First-principles data

[DFT-r2SCAN] Pd5Cd in C2/m (remark: the magnetic order is undecided): net spin moment = 0.13 μ_B/atom
[DFT-r2SCAN] Sc2SiS in Cmcm: net spin moment = 0.00 μ_B/atom
[rev-vdW-DF2] CuPt3AlSn3Te4 in P1: net spin moment = 0.00 μ_B/atom
[DFT-r2SCAN] Ca4Au2Se3 in P-3m1: net spin moment = 0.00 μ_B/atom
[DFT-r2SCAN] Bi3Mo4O16 in Cc (remark: the magnetic order is undecided): net spin moment = 0.04 μ_B/atom
[r2SCAN+D4] GeSb2Se4 in R3m: net spin moment = 0.00 μ_B/atom
[DFT-r2SCAN] V2MnSi6 in C222: net spin moment = 0.11 μ_B/atom
[DFT-r2SCAN] Y2OSe2 in Pnma: net spin moment = 0.00 μ_B/atom
[DFT-r2SCAN] La4Ti3O12 in P-3: net spin moment = 0.00 μ_B/atom
[r2SCAN+rVV10] TaSiSe in P4/nmm: net spin moment = 0.00 μ_B/atom
[DFT-r2SCAN] ordered Mg0.625Hg0.375 in P6_3/mcm: net spin moment = 0.00 μ_B/atom
[r2SCAN+rVV10] CsHf3Sn2Bi3 in P6/mmm: net spin moment = 0.00 μ_B/atom
[DFT-r2SCAN] Hf5AgHg2 in P4_2/mcm: net spin moment = 0.00 μ_B/atom
[DFT-r2SCAN] LiSr4BiTe3 in Pmmn: net spin moment = 0.00 μ_B/atom
[r2SCAN+rVV10] Li2HgS2 in Pna2_1: net spin moment = 0.00 μ_B/atom
[DFT-r2SCAN] NaY2S3 in P63/mmc: net spin moment = 0.00 μ_B/atom
[DFT-r2SCAN] Cu5S3 in P6_3/mmc: net spin moment = 0.00 μ_B/atom
[DFT-r2SCAN] Ac2TiO5 in Pnma: net spin moment = 0.00 μ_B/atom
[DFT-r2SCAN] defect stannite zinc thiogallate: net spin moment = 0.00 μ_B/atom
[r2SCANh] La11AgTa4O28 in P2/m: net spin moment = 0.00 μ_B/atom
[r2SCAN+rVV10] ordered In0.5Ga0.5Te in Pnma: net spin moment = 0.00 μ_B/atom
[DFT-r2SCAN] Ir4Zn in I4/m: net spin moment = 0.00 μ_B/atom
[HSEsol] Pb7PdAl16Se16S16 in C2: net spin moment = 0.00 μ_B/atom
[DFT-r2SCAN] Ba2Sc6Te9 in P-62m (remark: the magnetic order is undecided): net spin moment = 0.00 μ_B/atom